An O atom (neighbours In at 2.16 Å (which has 5 O), In at 2.17 Å (6 O), In at 2.28 Å (4 O), In at 2.59 Å (5 O); 3.4 Å from the defect) at an O vacancy (charge 0; the missing O was bonded to 2 In and 2 Ga; nearest metals In at 2.1 Å, In at 2.1 Å, Ga at 2.1 Å, Ga at 2.4 Å and In at 3.5 Å) in amorphous In-Ga-Zn oxide (In:Ga:Zn = 3:2:1) was studied in r2SCAN with half a core hole (remark: such values missed their lab check; a learned potential made the glass), where its shift of the onset of the O K-edge absorption (relative to the same atom without the defect) equals -0.86 eV and its shift of the centroid of the O K-edge absorption (relative to the same atom without the defect) equals -0.09 eV.
Within r2SCAN with a full core hole, an O atom (neighbours Ga at 1.88 Å (which has 4 O), In at 2.13 Å (5 O), In at 2.17 Å (6 O); 2.78 Å from the defect) at an O vacancy (charge +2; the missing O was bonded to 2 In, 1 Ga and 1 Zn; nearest metals In at 2.0 Å, Zn at 2.0 Å, In at 2.4 Å, Ga at 2.6 Å and Ga at 3.6 Å) in amorphous In-Ga-Zn-O (In:Ga:Zn = 2:3:1) (remark: such values missed their lab check; a learned potential made the glass) is found to have a shift of the onset of the O K-edge absorption (relative to the same atom without the defect) of -0.41 eV and a shift of the centroid of the O K-edge absorption (relative to the same atom without the defect) of -0.12 eV.
An O atom (neighbours Ga at 1.81 Å (which has 4 O), Zn at 1.87 Å (3 O), Zn at 1.93 Å (4 O); 3.08 Å from the defect) at an O vacancy (charge +2; the missing O was bonded to 3 Ga; nearest metals Ga at 1.8 Å, Ga at 2.2 Å, Ga at 2.5 Å, Zn at 2.9 Å and Zn at 3.8 Å) in amorphous Ga-Zn mixed oxide with a molar Ga-to-Zn ratio of 1:1 was studied in r2SCAN with a full core hole (remark: such values missed their lab check; a learned potential made the glass; includes a lasting rearrangement of the glass), where its shift of the onset of the O K-edge absorption (relative to the same atom without the defect) equals 0.00 eV and its shift of the centroid of the O K-edge absorption (relative to the same atom without the defect) equals 0.13 eV.
An O atom (neighbours Zn at 2.03 Å (which has 5 O), In at 2.04 Å (4 O), In at 2.13 Å (5 O); 2.52 Å from the defect) at an O vacancy (charge +2; the missing O was bonded to 3 In; nearest metals In at 2.2 Å, In at 2.3 Å, In at 2.6 Å, Ga at 3.3 Å and Zn at 3.7 Å) in low-density amorphous structure of InGaZnO4 at 4.75 grams per cubic centimetre was studied in r2SCAN with half a core hole (remark: such values missed their lab check; a learned potential made the glass; includes a lasting rearrangement of the glass), where its shift of the onset of the O K-edge absorption (relative to the same atom without the defect) equals -0.93 eV and its shift of the centroid of the O K-edge absorption (relative to the same atom without the defect) equals -0.23 eV.
An O atom (neighbours Ga at 1.84 Å (which has 4 O), Zn at 1.91 Å (3 O), Zn at 1.99 Å (4 O); 3.03 Å from the defect) at an O vacancy (charge +2; the missing O was bonded to 1 Ga and 3 Zn; nearest metals Zn at 2.3 Å, Zn at 2.4 Å, Zn at 2.5 Å, Ga at 3.1 Å and Zn at 3.4 Å) in amorphous Ga-Zn mixed oxide with a molar Ga-to-Zn ratio of 1:5 was studied in r2SCAN with a full core hole (remark: such values missed their lab check; a learned potential made the glass; includes a lasting rearrangement of the glass), where its shift of the onset of the O K-edge absorption (relative to the same atom without the defect) equals 0.12 eV and its shift of the centroid of the O K-edge absorption (relative to the same atom without the defect) equals 0.02 eV.
Within r2SCAN with half a core hole, an O atom (neighbours Ga at 1.84 Å (which has 4 O), Ga at 1.98 Å (3 O), In at 2.22 Å (6 O); 3.14 Å from the defect) at an O vacancy (charge 0; the missing O was bonded to 1 In and 2 Ga; nearest metals In at 1.8 Å, Ga at 1.8 Å, Ga at 3.0 Å, Ga at 3.1 Å and Ga at 3.5 Å) in amorphous In-Ga mixed oxide with a molar In-to-Ga ratio of 1:5 (remark: such values missed their lab check; a learned potential made the glass) is found to have a shift of the onset of the O K-edge absorption (relative to the same atom without the defect) of -0.80 eV and a shift of the centroid of the O K-edge absorption (relative to the same atom without the defect) of -0.01 eV.
Within r2SCAN with a full core hole, an O atom (neighbours Ga at 1.94 Å (which has 4 O), Zn at 2.00 Å (5 O), Zn at 2.03 Å (4 O), In at 2.17 Å (5 O); 2.52 Å from the defect) at an O vacancy (charge +2; the missing O was bonded to 1 In, 1 Ga and 2 Zn; nearest metals Ga at 2.2 Å, Zn at 2.2 Å, Zn at 2.3 Å, In at 2.5 Å and Zn at 2.9 Å) in amorphous In-Ga-Zn-O (In:Ga:Zn = 1:3:6) (remark: such values missed their lab check; a learned potential made the glass) is found to have a shift of the onset of the O K-edge absorption (relative to the same atom without the defect) of 0.04 eV and a shift of the centroid of the O K-edge absorption (relative to the same atom without the defect) of -0.16 eV.
An O atom (neighbours Zn at 1.95 Å (which has 4 O), Zn at 2.04 Å (5 O), Zn at 2.05 Å (4 O), Zn at 2.11 Å (4 O); 1.92 Å from the defect) at an O vacancy (charge +2; the missing O was bonded to 4 Zn; nearest metals Zn at 1.9 Å, Zn at 2.0 Å, Zn at 2.1 Å, Zn at 2.5 Å and Zn at 2.9 Å) in amorphous In-Zn mixed oxide with a molar In-to-Zn ratio of 1:5 was studied in r2SCAN with a full core hole (remark: such values missed their lab check; a learned potential made the glass), where its shift of the onset of the O K-edge absorption (relative to the same atom without the defect) equals 0.20 eV and its shift of the centroid of the O K-edge absorption (relative to the same atom without the defect) equals -0.22 eV.